DFT results

Formula & Space group & Functional & Result \\
\hline
CdInGaTe4 & I-4 & hybrid DFT (HSE06) & calculated band gap E$_{g}$ 1.82 eV \\
Ni$_{2}$ZnAl & No. 225 & the RPA on formation and cohesion (on PBEsol's orbitals) & ACFDT-RPA formation energy -0.41 eV per atom \\
CoMnIn$_{2}$O$_{6}$ & No. 14 & r²SCAN+U & theoretical density 6.89 g/cm3; ΔE vs. competing phases 52 meV per atom \\
full-Heusler Co$_{2}$TiGa & - & a learned potential, Reuss's bound at 300 K, on a structure that the potential relaxed and DFT didn't & Reuss-averaged bulk modulus B$_{R}$ at 300 K (ML potential) 173.8 GPa \\
CoVO$_{4}$ & No. 139 & r²SCAN+U & theoretical density 4.45 g/cm3; ΔE vs. competing phases 211 meV per atom; DOS at E$_{F}$ 0.13 per eV per atom \\
CsAgBr$_{2}$ & No. 63 & DFT (PBE) & theoretical density 4.63 g/cm3; ΔE vs. competing phases 15 meV per atom; cohesive energy E$_{c}$ 2.59 eV per atom \\
Sc(OH)$_{2}$Br & No. 194 & r²SCAN+rVV10 & calculated band gap E$_{g}$ 2.14 eV \\
Sr$_{2}$CoMnO$_{5}$ & No. 46 & r²SCAN+U & calculated smallest direct band-gap energy E$_{g}$,dir 1.27 eV \\
NaAlP2 & I-4m2 & DFT (r2SCAN) & V/N 19.3 Å^3/atom \\
CsPbBr$_{2}$Cl & No. 62 & r²SCAN+rVV10 & V/N 37.7 Å^3/atom \\
LiSnF$_{3}$ & No. 160 & r²SCAN+rVV10 & theoretical density 4.71 g/cm3; ΔE vs. competing phases 12 meV per atom; cohesive energy E$_{c}$ 4.28 eV per atom \\
Ga$_{3}$VO$_{7}$ & No. 160 & DFT (r2SCAN) & formation enthalpy -2.20 eV per atom \\